Calculated properties

| formula | space group | functional | remark | result |
|---|---|---|---|---|
| TlEuI<sub>3</sub> | #63 | r²SCAN+rVV10 | - | formation energy -1.4 eV/atom |
| CaZrF6 | R-3 | r²SCAN+rVV10 | - | density 3.20 g/cm³; energy above competing phases 72 meV/atom; cohesive energy 5.81 eV/atom |
| CrNbO<sub>4</sub> (chromium niobate) | #65 | r²SCAN+U | - | net magnetic moment 0.0 μB/atom |
| CoIn<sub>2</sub>VO<sub>6</sub> | #7 | r²SCAN+U | - | largest atomic moment 2.56 μB; magnetisation 0.43 T; lead of parallel spins over the best other order 2 meV per magnetic atom |
| Ni<sub>3</sub>(AsO<sub>4</sub>)<sub>2</sub> (nickel(II) arsenate) | #64 | r²SCAN+U | the magnetic order is undecided | largest atomic moment 1.71 μB; magnetisation 0.00 T; lead of parallel spins over the best other order -5 meV per magnetic atom |
| Sr<sub>2</sub>LuTaO<sub>6</sub> | #14 | HSE06 | - | theoretical least direct gap 5.53 eV; theoretical band gap with spin-orbit coupling 5.42 eV; density 7.56 g/cm³; energy above competing phases -46 meV/atom |
| LuHO | F-43m | HSE06 | - | theoretical least direct gap 5.60 eV |
| Rb<sub>3</sub>GaP<sub>2</sub> | #71 | r2SCAN | - | net magnetic moment 0.0 μB/atom |
| CsCuAu<sub>2</sub>S<sub>2</sub> | #12 | r²SCAN+rVV10 | - | net magnetic moment 0.0 μB/atom |
| RbNiF<sub>4</sub> | #189 | r²SCAN+U | - | theoretical least direct gap 1.10 eV |
| Sr<sub>3</sub>Pb<sub>2</sub>Mn<sub>5</sub>O<sub>15</sub> | #123 | r²SCAN+U | - | lead of parallel spins with both orders on one structure -45.0 meV per magnetic atom; change of the lead of parallel spins for each 1% more volume 6.64 meV per magnetic atom; size of the moments with parallel spins over that in the opposed order 1.07; size of the change in the lead of parallel spins for 1% more volume 6.64 meV per magnetic atom; size of the change of volume that would bring the two orders level 5.2 % |
| LiAg3O2 | Ibam | TASK | - | theoretical excess of the least direct gap over the band gap in TASK 0.00 eV |